bare Ru(0001) slab, reaction CH3O3S* → CH3* + O3S* at a full inhibitor layer of methanesulfonic acid (bound by MeSO3H → CH3SO3* + ½ H2; 5.7 per nm²), surface cell area 1.57 nm² | optB88-vdW//r2SCAN+rVV10 (remark: r2SCAN+rVV10 missed its lab check on layers' densities and losses) | reaction barrier 1.26 eV
TiBr4 on a C54 TiSi2(131) surface terminated by both Si and Ti atoms (indexed with a < b < c) | optB88-vdW//rev-vdW-DF2 (remark: the same calculation in rev-vdW-DF2 missed its lab check on binding energies; some starts fell apart, so it may be short-lived) | Gibbs adsorption energy within the harmonic approximation at 200 °C and 10 Pa -2.14 eV | Gibbs adsorption energy within the harmonic approximation at 300 °C and 10 Pa -1.87 eV | Gibbs adsorption energy within the harmonic approximation at 400 °C and 10 Pa -1.60 eV
α-quartz SiO2 in P3221, B on Si's site next to N on O's site, charge +1, spin 1/2, about C1 symmetry | DD-PBE0 on HSE06 geometries | total spin population on the B atoms -0.01 electrons | total spin population on the N atoms 0.70 electrons | total spin population on the O atoms 0.30 electrons | total spin population on the Si atoms 0.00 electrons
unmodified copper (100), ordered monolayer of the thiol C11H24S (R-SH → RS* + ½ H2, R = undecyl), molecules packed at 5.26 per nm², 2 to a cell | r2SCAN+rVV10 on rev-vdW-DF2 geometries (remark: this kind of calculation missed its lab check; without the metal adatoms that real thiolates bind; such changes were mostly too negative) | Φ_coated − Φ_uncoated -1.61 eV